Simulation summary

Calculations on Ti8Ir2Ga in C2/m with r2SCAN meta-GGA yield an electronic density of states N(EF) with SO coupling of 0.66 per eV per atom.
Calculations on Ba2GaBi3 in Pmm2 with r²SCAN+rVV10 yield an electronic density of states N(EF) with SO coupling of 0.54 per eV per atom.